Computed values

gaseous CH3CHFCH3 (name: 2-fluoropropane) was studied in PBE0-D3(BJ)//ωB97X-D3(BJ), where its vertical ionisation energy (VIE) equals 11.60 eV and its adiabatic IE equals 10.66 eV.